Computed values

| formula | space group | system | theory | remark | result |
|---|---|---|---|---|---|
| N on O's site in amorphous Ga-Zn oxide (Ga:Zn = 1:1) | - | at an O site originally bonded to Ga at 1.85 Å, Ga at 1.89 Å, Zn at 1.97 Å | HSE06 (relaxed in HSE06) | a learned potential made the glass; not checked against measurements, and a related check on crystals missed; the RPA puts such levels lower in energy; one site in one model; includes a lasting rearrangement of the glass | trap depth E_c − E_t (+1/−1) 1.68 eV |
| O interstitial in amorphous In-Ga-O (In:Ga = 2:1) | - | at a site where it rests at charge 0 as a peroxide ion, with O bonded to Ga at 2.14 Å, In at 2.24 Å, In at 2.44 Å, and O bonded to Ga at 2.05 Å, In at 2.23 Å, In at 2.40 Å, In at 2.63 Å | DD-PBE0 | a learned potential made the glass; not checked against measurements, and a related check on crystals missed; a single hole may be bound too weakly; one site in one model; a lower form of another sort isn't counted | trap depth E_c − E_t (0/−1) 1.43 eV |
| O vacancy in low-density a-InGaZnO₄ (density 5.53 g/cm³) | - | realization no. 1 of the 168-atom cell | HISS | a learned potential made the glass; not checked against measurements | depth of the thermodynamic transition level ε(+2/0) below the CBM, using the most stable site for each charge 0.13 eV |
| interstitial molecular O₂ in amorphous indium gallium oxide (In:Ga = 1:5) | - | void-adjacent site where it sits as triplet O₂ in charge state 0, neither O bonded to a metal | r2SCAN | a learned potential made the glass; not checked against measurements, and a related check on crystals missed; one site in one model | trap depth E_c − E_t (0/−2) 0.57 eV; trap depth E_c − E_t (0/−1) 0.29 eV; trap depth E_c − E_t (−1/−2) 0.86 eV |
| an interstitial O2 molecule in amorphous In-Ga-Zn oxide (In:Ga:Zn = 1:1:2) | - | at a site beside a void where it rests at charge 0 as a triplet O2 molecule, with O bonded to Zn at 2.38 Å, Zn at 2.41 Å, and O bonded to no metal | DD-PBE0 | a learned potential made the glass; not checked against measurements, and a related check on crystals missed; one site in one model | trap depth E_c − E_t (0/−2) 1.12 eV; trap depth E_c − E_t (0/−1) 1.06 eV; trap depth E_c − E_t (−1/−2) 1.18 eV |
| oxygen interstitial defect in amorphous In-Ga-Zn oxide of metal composition In:Ga:Zn = 2:1:1 | - | site hosting a peroxo group at defect charge 0, one O having Ga and In neighbors at 2.01 and 2.18 Å respectively, its partner three In at 2.20, 2.21 and 2.60 Å | DD-PBE0 | a learned potential made the glass; not checked against measurements, and a related check on crystals missed; one site in one model; includes a lasting rearrangement of the glass | trap depth E_c − E_t (0/−2) 1.21 eV; trap level E_t − E_v (0/−2) 2.10 eV |
| O vacancy with one H inside, in amorphous InGaSnZnO of composition In:Ga:Sn:Zn = 2:1:1:2 | - | site-averaged value | r2SCAN | a learned potential made the glass; not checked against measurements; the RPA puts such levels lower in energy; some of its traps are shallow in r2SCAN, and may ionise in a larger cell; at some sites another trap is over 1 eV lower | trap depth E_c − E_t (+1/−1) -0.98 eV; +1/-1 defect level depth below the conduction band edge (positive = below E_C), after any hop to a lower-energy site in each charge state -1.03 eV |
| N_O in amorphous In-Ga-Zn-O (In:Ga:Zn = 5:1:3) | - | at an O position whose bonds measured 1.91 and 1.99 Å to Zn and 2.25 Å to In before the defect was introduced | HSE06 (relaxed in HSE06) | a learned potential made the glass; not checked against measurements, and a related check on crystals missed; the RPA puts such levels lower in energy; one site in one model | trap depth E_c − E_t (+1/−1) 0.32 eV |
| O interstitial in amorphous In-Zn-O (In:Zn = 5:1) | - | where at net charge 0 the defect is a peroxide dumbbell, its two O ends bound to In at 2.19/2.20/2.64 Å and 2.13/2.29 Å respectively | HISS | a learned potential made the glass; not checked against measurements, and a related check on crystals missed; a single hole may be bound too weakly; one site in one model; includes a lasting rearrangement of the glass; a lower form of another sort isn't counted | trap depth E_c − E_t (0/−1) 0.43 eV |
| H interstitial in amorphous In-Si-O (In:Si = 14:1) | - | realization no. 3 of the 152-atom cell | HSE06 | a learned potential made the glass; not checked against measurements; the RPA puts such levels lower in energy | depth of the (+1/-1) level below the conduction band edge with each charge state at its most stable site and only the hydride counted at -1 -1.11 eV |
| nitrogen incorporated in place of oxygen in an amorphous Ga-Zn-O network (Ga-to-Zn ratio of 5 to 1) | - | site-averaged value | DD-PBE0 | a learned potential made the glass; not checked against measurements, and a related check on crystals missed | trap depth E_c − E_t (+1/−1) 2.13 eV; trap level E_t − E_v (+1/−1) 2.61 eV |
| hydrogen interstitial defect in amorphous In-Sn-Zn oxide of metal composition In:Sn:Zn = 1:1:1 | - | mean value over samples | HSE06 (relaxed in HSE06) | a learned potential made the glass; not checked against measurements; the RPA puts such levels lower in energy; some of its traps are shallow in r2SCAN, and may ionise in a larger cell | depth of the thermodynamic transition level ε(+1/-1) below the CBM, using the most stable site for each charge -0.70 eV |
| Sc on W's site in free-standing monolayer 2H-WSe2 | - | - | rev-vdW-DF2 | such values missed their lab check | trap depth E_c − E_t (−1/−2) 0.06 eV |
| O interstitial in amorphous In-Ga-O (In:Ga = 3:1) | - | where the defect of charge 0 is a peroxide species, first O coordinated to Ga at 2.07 Å and In at 2.25 and 2.61 Å, second to In at 2.05 and 2.19 Å | DD-PBE0 | a learned potential made the glass; not checked against measurements, and a related check on crystals missed; a single hole may be bound too weakly; one site in one model; a lower form of another sort isn't counted | trap depth E_c − E_t (0/−1) 0.67 eV; trap level E_t − E_v (0/−1) 2.33 eV |
| H interstitial in amorphous Sn-Zn-O (Sn:Zn = 1:2) | - | realization no. 3 of the 154-atom cell | HSE06 | a learned potential made the glass; not checked against measurements; the RPA puts such levels lower in energy | depth of the (+1/-1) level below the conduction band edge with each charge state at its most stable site and only the hydride counted at -1 -0.79 eV; depth of the thermodynamic transition level ε(+1/-1) below the CBM, using the most stable site for each charge -0.27 eV |
| interstitial O in amorphous In-Ga-Zn oxide (In:Ga:Zn = 3:1:2) | - | at a site where it rests at charge 0 as a peroxide ion, with O bonded to Ga at 1.86 Å, In at 2.27 Å, and O bonded to Zn at 2.02 Å, In at 2.32 Å | HSE06 (relaxed in HSE06) | a learned potential made the glass; not checked against measurements, and a related check on crystals missed; one site in one model | trap depth E_c − E_t (0/−1) 0.15 eV; trap depth E_c − E_t (−1/−2) 1.07 eV |
| an O vacancy in amorphous Al-Sn-Zn oxide (Al:Sn:Zn = 1:2:4) | - | mean over sites | HISS | a learned potential made the glass; not checked against measurements | trap depth E_c − E_t (+2/0) 0.60 eV; +2/0 defect level depth below the conduction band edge (positive = below E_C), after any hop to a lower-energy site in each charge state 0.47 eV; +2/0 transition level below the conduction band, with both charges kept at one site 0.67 eV |
| H interstitial in amorphous In-W-O (In:W = 14:1) | - | realization no. 2 of the 156-atom cell | HISS | a learned potential made the glass; not checked against measurements | depth of the (+1/-1) level below the conduction band edge with each charge state at its most stable site and only the hydride counted at -1 -0.49 eV; depth of the thermodynamic transition level ε(+1/-1) below the CBM, using the most stable site for each charge -0.36 eV |
| H interstitial in amorphous In-Sn-O (In:Sn = 5:1) | - | realization no. 6 of the 155-atom cell | DD-PBE0 | a learned potential made the glass; not checked against measurements | depth of the (+1/-1) level below the conduction band edge with each charge state at its most stable site and only the hydride counted at -1 -1.28 eV; depth of the thermodynamic transition level ε(+1/-1) below the CBM, using the most stable site for each charge -1.07 eV |
| O interstitial in amorphous In-Zn-O (In:Zn = 1:2) | - | at a site where it rests at charge 0 as a peroxide ion, with O bonded to In at 2.18 Å, In at 2.23 Å, In at 2.32 Å, and O bonded to Zn at 2.02 Å, Zn at 2.05 Å, Zn at 2.27 Å | r2SCAN | a learned potential made the glass; not checked against measurements, and a related check on crystals missed; a single hole may be bound too weakly; one site in one model; a lower form exists; includes a lasting rearrangement of the glass; a lower form of another sort isn't counted | trap depth E_c − E_t (−1/−2) 0.72 eV; trap level E_t − E_v (−1/−2) 0.10 eV |
| nitrogen incorporated in place of oxygen in an amorphous Ga-Zn-O network (Ga-to-Zn ratio of 2 to 1) | - | arithmetic mean of 3 sites, each with 2 Ga and 2 Zn adjacent to the replaced O atom | HSE06 | a learned potential made the glass; not checked against measurements, and a related check on crystals missed; the RPA puts such levels lower in energy | trap depth E_c − E_t (+1/−1) 1.46 eV |
| α-SnO | P4/nmm | Ag on Sn's site | DD-RSH-CAM + a hydrogenic model with r2SCAN's band mass | an unsure finite-size correction; less sure for a partly filled d or f shell; the host's gap may be too wide; this method missed its lab check | trap depth E_c − E_t (0/−1) 0.45 eV |
| N_O in amorphous In-Ga-Zn-O (In:Ga:Zn = 2:2:1) | - | arithmetic mean of 3 sites, each with 1 In and 2 Ga adjacent to the replaced O atom | HSE06 | a learned potential made the glass; not checked against measurements, and a related check on crystals missed; the RPA puts such levels lower in energy | trap depth E_c − E_t (+1/−1) 0.77 eV |
| H interstitial in amorphous In-Sn-O (In:Sn = 9:1) | - | mean value over samples | HISS | a learned potential made the glass; not checked against measurements; some of its traps are shallow in r2SCAN, and may ionise in a larger cell | depth of the thermodynamic transition level ε(+1/-1) below the CBM, using the most stable site for each charge -0.86 eV |